single Ti atom adsorbed on a free-standing 2H-MoS2 monolayer at +2% biaxial strain by rev-vdW-DF2 (remark: not checked against measurements) => binding energy of the free neutral atom to the sheet (positive if bound) 3.71 eV
interstitial Zr inside the layer in free-standing monolayer ZrNCl (β) by hybrid DFT (HSE06) (remark: the same atoms are lower as another defect; not checked against measurements) => binding energy of the free neutral atom to the sheet (positive if bound) 1.88 eV
Co_i (intralayer) in free-standing monolayer 1T-HfS2 by r²SCAN+rVV10 (remark: the same atoms are lower as another defect; not checked against measurements) => binding energy of the free neutral atom to the sheet (positive if bound) 3.56 eV
Ni_ad on free-standing ML 2H-WTe2 by rev-vdW-DF2 (remark: the same atoms are lower as another defect; not checked against measurements) => binding energy of the free neutral atom to the sheet (positive if bound) 2.98 eV
an adatom of F on free-standing monolayer WSe2 (2H) under 2% biaxial compression by hybrid DFT (HSE06) (remark: not checked against measurements) => binding energy of the free neutral atom to the sheet (positive if bound) 1.16 eV